Simulation summary

With rev-vdW-DF2, we obtain for the reaction Ti(CH3CH(CH3)O)2(NH2)* → Ti(CH3CH(CH3)O)(NH2)* + CH3CH(CH3)O* on N/Ti-terminated TiN(100) a titanium-oxygen distance in the activated complex (bond being broken) of 3.18 angstrom, a magnitude of the imaginary vibrational wavenumber at the saddle point, slab kept rigid of 81 cm-1, a net QTAIM charge on the adsorbate in the transition state of -0.62 e and a zero-point energy contribution to the forward activation barrier of -0.04 eV.